Simulation summary

Calculations on Cu2In3Sn (Cmmm) with PBEsol yield a lowest q = 0 optical phonon frequency ν_opt (minus sign if imaginary) of -40.51 cm-1.
With rev-vdW-DF2, we obtain for ZrTeBrI (R3m) a lowest q = 0 optical phonon frequency ν_opt (minus sign if imaginary) of 57.24 cm-1.